Computed values

crystal & space group & theory & magnetic moment [μ_B/atom] \\
\hline
V$_{2}$TeSe$_{6}$ & P$\bar{3}$1m & LDA & 0.2 \\